compound	space group	functional	ΔH_f [eV atom⁻¹]
Ta6VMn5	Cmmm	r²SCAN	-0.09
FrGa3	I-4m2	r²SCAN	-0.17
Tb5Tl3	I4/mcm, #140	r²SCAN	-0.46
MgMnPt4Al2	R-3m, #166	r²SCAN	-0.92
KYGe2Br8	P-1, #2	r2SCAN+rVV10	-1.28
Zr3Fe4As4	Pm, #6	r²SCAN	-0.65
La2Fe2B2C	C2/m, #12	r²SCAN	-0.23
Na2LaPuSe4	P2/m, #10	r2SCAN+rVV10	-1.89
NdNi12B6	Cmc21	r²SCAN	-0.40
Nb2V3W	R-3m, #166	r²SCAN	-0.09
Ti3SnCN	P-3m1, #164	r²SCAN	-1.14
NaTl2CeBr6	P2_1/c, #14	r2SCAN+U	-1.66
MgPt2Al2	Pmmn, #59	r²SCAN	-0.93
K2TcBr2Cl4	C2/m, #12	r2SCAN+rVV10	-1.56
Ta4WMo5	P4/mmm	r²SCAN	-0.18
Li2IrCuH6	P-3m1, #164	r²SCAN	-0.32
MgV4Ir5	P4/mmm, #123	r²SCAN	-0.54
α-VIr	Cmmm	r²SCAN	-0.61
Na3AsSO3·7H2O	P2_1, #4	r²SCAN	-1.22
BaCu2Sb4	Fddd, #70	r2SCAN+rVV10	-0.30
Na3Tl(TeO3)2	P-3, #147	r²SCAN	-1.41
CrSn2O5	P-1, #2	r2SCAN+U	-1.83
BaHfBi2	R-3m, #166	r2SCAN+rVV10	-0.68
Ir2In3	Immm, #71	r²SCAN	-0.21
FrPdH	Cmcm, #63	r2SCAN+rVV10	-0.25
GeB2O5	P1	r2SCAN+rVV10	-2.20
MgAu5	C2/m	r²SCAN	-0.26
NaMoSiO5	C2/c, #15	r2SCAN+U	-2.46
Sc3FeGe3	C2/m, #12	r²SCAN	-0.74
Sr2CaS3	Immm, #71	r2SCAN+rVV10	-2.47
Nb4Pt5Ge5	I-4	r²SCAN	-0.57
Y2Pd4AuGe3	P-4m2	r²SCAN	-0.74